At the r²SCAN+rVV10 level, Sr3Pd3Bi4 (I-43d) shows a shear modulus of 9.1 GPa, a Young's modulus of 25.8 GPa, a Poisson ratio of 0.42, a density of 8.61 g/cm³, a hydrostatic bulk modulus of 55.8 GPa and a universal anisotropy index of 0.33.

According to r2SCAN meta-GGA, NiAl5 (I4/mcm) has a shear modulus of 59.5 GPa, a Young's modulus of 150 GPa, a Poisson ratio of 0.26, a density of 3.46 g/cm³, a hydrostatic bulk modulus of 104 GPa and a universal anisotropy index of 0.22.